| Formula | Symmetry | Case | Theory | Remark | Average electron effective mass [m₀] | experiment |
|---|---|---|---|---|---|---|
| VRb₃CO₈ | Cm, No. 8 | - | r²SCAN | - | 6.21 | - |
| AlZn₂NS₂ | Cmc2₁, No. 36 | - | r²SCAN | - | 0.23 | - |
| Al₂Ga₄InN₇ | R3m, No. 160 | - | GGA-PBEsol | doubtful | 0.19 | - |
| Pb4MgS3Se2 | I4mm | +1.5% shear strain between [100] and [001] | GGA-PBEsol | doubtful | 0.24 | - |
| TeSe₃O₈ | C2, No. 5 | - | GGA-PBEsol | - | 0.90 | - |
| Sc2GaF9 | P-3m1 | -2.4% uniaxial strain along [0001] | r²SCAN | doubtful: two programs disagree under PBEsol | 4.29 | - |
| SnCdK₂I₆ | R3, No. 146 | (0001)-plane biaxial strain: -1% | GLLB-SC | - | 0.36 | - |
| MgSrO₄ | C2, No. 5 | - | r²SCAN | - | 1.48 | - |
| Cd₄STe₃ | P4̄3m, No. 215 | - | r²SCAN+D3(BJ) | - | 0.10 | - |
| ZnPb₂SSe₂ | Cmc2₁, No. 36 | - | GGA-PBEsol | - | 0.20 | - |
| Bi₂S₃O₁₀ | C2/c, No. 15 | - | r²SCAN | - | 1.26 | - |
| CdPb₄S₂Se₃ | R3̄m, No. 166 | - | optB88-vdW | - | 0.14 | - |
| WMo3Se8 | P-6m2 | -1% biaxial strain in the (0001) plane | rev-vdW-DF2 | - | 0.52 | - |
| C6H4S4 | P-1 | - | PBEsol+D3(BJ) | doubtful | 3.10 | - |
| ZnNa₂SiSe₄ | I4̄, No. 82 | pressure: 4 GPa | GGA-PBEsol | - | 0.20 | - |
| Kr | Im3̄m, No. 229 | pressure: 2 GPa | TASK | - | 0.44 | Kr (solid, Fm-3m) at ambient pressure: electron mass 0.5 m_e (from Wannier series of methyl iodide impurity, impurity absorption spectra) |